Within r²SCAN+SOC, Ta(Nb) (next to 12 Al) in Ti3Nb3Al10 (Cmmm) (1 in 6) (remark: doubtful: it includes the strain energy of another functional's geometry) is found to have a substitution energy of 0.48 eV. As(Ge) (4-fold site) in Y2Pd4GaGe3 (C222) (1 in 9) was studied in r2SCAN, where its substitution energy equals 0.01 eV. Within AM05, Cl substituting for O in antiperovskite Ba3SnO (Pm-3m) (1 in 8) (remark: doubtful: it includes the strain energy of another functional's geometry) is found to have a substitution energy of 2.42 eV. Within r2SCAN, Zn substituting for Al (next to 3 Cu and 3 Pt) in Pt2NiCuAl6 (P3m1) (1 in 24) is found to have a substitution energy of 0.46 eV. Co(Fe) in Sc3FeSi3 (C2/m) (1 in 6) was studied in HSE06 (remark: doubtful: it includes the strain energy of another functional's geometry), where its substitution energy equals -1.18 eV. Within r²SCAN+SOC, Au(Pd) (site 1 of 4) in NbPd9Ag2 (P4/mmm) (1 in 18) (remark: doubtful: it includes the strain energy of another functional's geometry) is found to have a substitution energy of 0.30 eV. Within PBEsol, Zr substituting for Mo (12-fold site) in Mo3B2 (P4/mbm) (1 in 18) (remark: doubtful) is found to have a substitution energy of 0.16 eV. Co(Ir) in Sc2IrAg (P4/mmm) (1 in 8) was studied in PBEsol, where its substitution energy equals 1.55 eV. Sn(Sb) in Sc2AsSb (R-3m) (1 in 7) was studied in LDA (remark: doubtful: it includes the strain energy of another functional's geometry), where its substitution energy equals 1.10 eV. Sb(Se) (next to 1 Sn and 2 Ta) in VSn2TaSe8 (P2/m) (1 in 16) was studied in r²SCAN+D3(BJ), where its substitution energy equals 1.38 eV. Within MS-PBEl, In(Sc) in Sc2Zr3N4 (P-3m1) (1 in 8) (remark: doubtful: it includes the strain energy of another functional's geometry) is found to have a substitution energy of 5.63 eV. Cd(In) (next to 2 As and 2 P) in In2Ga4P3As3 (P1) (1 in 4) was studied in PBEsol, where its substitution energy equals 0.58 eV. Within HSE06, Ta(Hf) in HfSb2 (I4/mcm) (1 in 8) is found to have a substitution energy of 1.12 eV. Within r2SCAN, O(C) in Nb2C (P-3m1) (1 in 9) is found to have a substitution energy of -1.97 eV. Cd(In) (next to 4 As) in In4AlN2As3 (Cm) (1 in 12) was studied in GAM, where its substitution energy equals 0.53 eV. Sn substituting for Fe (next to 8 Fe) in Fe3Si (Fm-3m) (1 in 24) was studied in PET-OMat-S (machine-learned potential), where its substitution energy equals 2.12 eV. Ag(In) in Ca2Zn2In (P4/mbm) (1 in 6) was studied in LDA (remark: doubtful: it includes the strain energy of another functional's geometry), where its substitution energy equals 0.68 eV. Within r²SCAN-L, Al(Sn) in MgTl2SnTe4 (I-42m) (1 in 4) (remark: doubtful: it includes the strain energy of another functional's geometry) is found to have a substitution energy of -0.18 eV. Hf(Ti) in TiWRu3Co3 (P-4m2) (1 in 4) was studied in r2SCAN, where its substitution energy equals 0.18 eV. Al(Zn) (site 2 of 2) in PtCu3Zn4 (Pmma) (1 in 16) was studied in AM05 (remark: doubtful: it includes the strain energy of another functional's geometry), where its substitution energy equals -0.51 eV. S(Te) (site 2 of 5) in WMo3Se3Te5 (P1) (1 in 10) was studied in PET-OMat-S (machine-learned potential) (remark: doubtful: it includes the strain energy of another functional's geometry), where its substitution energy equals -0.94 eV. Sr(Ca) in Ca2Ni4InSb3 (C222) (1 in 6) was studied in PBEsol, where its substitution energy equals -0.05 eV. Al(Pt) in MnP-type PtSi (1 in 16) was studied in WC (remark: doubtful: it includes the strain energy of another functional's geometry), where its substitution energy equals 1.97 eV. In substituting for Al (5-fold site) in CaPt4Al6 (P-6m2) (1 in 18) was studied in r²SCAN+SOC (remark: doubtful: it includes the strain energy of another functional's geometry), where its substitution energy equals 1.12 eV. Cd(Mg) (site 2 of 5) in Mg14InSn (P4/mmm) (1 in 28) was studied in r2SCAN, where its substitution energy equals -0.28 eV. Nb(Ti) (site 2 of 4) in Ti4Cu3Al (P4mm) (1 in 16) was studied in r²SCAN+SOC (remark: doubtful: it includes the strain energy of another functional's geometry), where its substitution energy equals 0.43 eV. Within r²SCAN+D3(BJ)-ATM, Zn(Sc) in wolframite-type ScNbO4 (1 in 8) is found to have a substitution energy of 8.22 eV. S(Se) (3-fold site) in Co4InSe8 (I-4m2) (1 in 16) was studied in r²SCAN-L, where its substitution energy equals -0.12 eV. Be substituting for Fe in L12 Ni3Fe (Pm-3m) (1 in 8) was studied in MACE-MPA-0 (machine-learned potential), where its substitution energy equals -0.30 eV. Within r²SCAN+rVV10, Ni(Si) (site 1 of 2) in B3Si (Imma) (1 in 8) is found to have a substitution energy of 2.09 eV. Within LDA, Zn substituting for Si (site 2 of 3) in Mg9Si5 (P63/m) (1 in 10) is found to have a substitution energy of 0.62 eV. Within PBEsol, As substituting for S (site 2 of 3) in BeZn5S3Se3 (Cm) (1 in 9) (remark: doubtful: it relaxed to a cell whose proportions differ from the given one's by over 8%) is found to have a substitution energy of 2.47 eV.